PBE predicts that B2NSb (space group P3m1) has a N(E) within ~0.4 eV of EF of 0.233 states/eV per atom.

Stillinger-Weber (force field) gives an isolated sheet of MoTe2 (molybdenum ditelluride) (+3% uniaxial strain in its plane, at right angles to a shortest lattice vector) an E_strain of 8.124 meV/atom and a uniaxial membrane stress (negative in compression) of 2.334 N/m.